[r2SCAN+rVV10 with HSE06 band edges] Ba4Bi2O (space group I4mm), missing bismuth atom, site 2a at 0 0 0.53, in the growth that favours it most: formation energy with Fermi level in mid gap = 0.08 eV
[r2SCAN with HSE06 band edges] monoclinic ZrO2 (space group P21/c), Er on Zr's site, in the growth that favours it most (remark: further charges may be stable): formation energy with Fermi level in mid gap = -0.01 eV
[r2SCAN+rVV10 with HSE06 band edges] Rb2YScTe4 (space group P2/m), hydrogen interstitial, in the growth that favours it most (remark: further charges may be stable): formation energy with Fermi level in mid gap = 1.88 eV
[r2SCAN+rVV10 with HSE06 band edges] BaIn2Se4 (space group Fddd), interstitial selenium, in the growth that favours it most: formation energy with Fermi level in mid gap = 0.63 eV
[r2SCAN with HSE06 band edges] Mg5CdS6 (space group C2/m), fluorine on the sulfur site, site 4i at 0.24 0 0.76, in the growth that favours it most: formation energy with Fermi level in mid gap = 0.88 eV
[r2SCAN with HSE06 band edges] half-Heusler YPdBi (space group F-43m), N on Bi's site, in the growth that favours it most (remark: further charges may be stable): formation energy with Fermi level in mid gap = 4.10 eV
[r2SCAN with HSE06 band edges] Na6CdCl8 (space group Fm-3m), hydrogen interstitial, in the growth that favours it most: formation energy with Fermi level in mid gap = 1.93 eV
[r2SCAN with HSE06 band edges] Sc11Nb3O24 (space group P1), iron on the scandium site, site 1a at 0.53 0.28 0.18, in the growth that favours it most (remark: further charges may be stable): formation energy with Fermi level in mid gap = 0.49 eV
[r2SCAN with HSE06 band edges] strontium zinc silicate (space group P-42_1m), missing oxygen atom, site 4e at 0.36 0.86 0.74, in the growth that favours it most (remark: further charges may be stable): formation energy with Fermi level in mid gap = 2.34 eV
[r2SCAN+rVV10 with HSE06 band edges] Ba2SiSe4 (space group P2_1/m), interstitial selenium, in the growth that favours it most: formation energy with Fermi level in mid gap = 1.07 eV
[r2SCAN with HSE06 band edges] δ′-strontium metasilicate, hydrogen interstitial, in the growth that favours it most: formation energy with Fermi level in mid gap = 0.92 eV
[r2SCAN+rVV10 with HSE06 band edges] 2H-molybdenum diselenide (space group P6_3/mmc), tantalum on the molybdenum site, in the growth that favours it most (remark: The perfect crystal gains by a distortion that a defect or a carrier set off in another calculation, so it is probably unstable at 0 K, and these numbers are for the undistorted form): formation energy with Fermi level in mid gap = -0.25 eV
[r2SCAN with HSE06 band edges] chernovite (yttrium arsenate), missing arsenic atom, in the growth that favours it most (remark: further charges may be stable): formation energy with Fermi level in mid gap = 6.39 eV
[r2SCAN+rVV10 with HSE06 band edges] Cu2CdGeTeSe3 (space group Cm), magnesium on the copper site, in the growth that favours it most (remark: further charges may be stable): formation energy with Fermi level in mid gap = 0.62 eV
[r2SCAN+rVV10 with HSE06 band edges] ScSbSe3 (space group P2_1/m), antisite selenium on the antimony sublattice, in the growth that favours it most: formation energy with Fermi level in mid gap = -0.31 eV
[r2SCAN with HSE06 band edges] KZr(HPO4)(PO4) (space group P2/c), O vacancy, site 4g at 0.25 0.29 0.21, in the growth that favours it most (remark: further charges may be stable): formation energy with Fermi level in mid gap = 2.81 eV
[r2SCAN+rVV10 with HSE06 band edges] Sr3GeO (space group Pnma), B on Ge's site, in the growth that favours it most: formation energy with Fermi level in mid gap = 2.40 eV
[r2SCAN+rVV10 with HSE06 band edges] AgCu2TaSe4 (space group P-42m), tungsten on the tantalum site, in the growth that favours it most: formation energy with Fermi level in mid gap = 1.37 eV
[r2SCAN with HSE06 band edges] ordered CaZr0.5Ti0.5SiO5 (space group P-1), nitrogen on the oxygen site, site 2i at 0.39 0.24 0.57, in the growth that favours it most: formation energy with Fermi level in mid gap = 2.09 eV
[r2SCAN with HSE06 band edges] cesium hexafluorobismuthate (space group R-3), missing fluorine atom, in the growth that favours it most: formation energy with Fermi level in mid gap = 0.99 eV
[r2SCAN with HSE06 band edges] Mg2GeSe4 (space group Pnma), Ge on Mg's site, site 4a at 0 0 0, in the growth that favours it most (remark: further charges may be stable): formation energy with Fermi level in mid gap = 0.47 eV
[r2SCAN+rVV10 with HSE06 band edges] barium tritelluride (space group P-42_1m), missing barium atom, in the growth that favours it most: formation energy with Fermi level in mid gap = 0.87 eV
[r2SCAN with HSE06 band edges] Bi2Si3O9 (space group P6_3/m), carbon on the oxygen site, site 12i at 0.08 0.66 0.61, in the growth that favours it most: formation energy with Fermi level in mid gap = 5.42 eV
[r2SCAN+rVV10 with HSE06 band edges] RbAuBr4 (space group P21/c), F on Br's site, site 4e at 0.11 0.01 0.38, in equilibrium with the phases into which the crystal would decompose: formation energy with Fermi level in mid gap = 0.20 eV